Calculated properties

formula & space group & case & measured & functional & computed band gap [eV] \\
\hline
Ga₂In₃YN₆ & P3m1, #156 & in the unit cell of YSc₃Ga₂N₆ & - & r²SCAN0 & 3.1 \\
In2Ga3As5 & I-4m2 & +1.5% uniaxial strain along [110] & Ga0.6In0.4As (alloy, F-43m): band gap = 0.9 eV (polycrystal, direct, n-type, extrapolated to 0 K, optical absorption) & rev-vdW-DF2 & 0.0 \\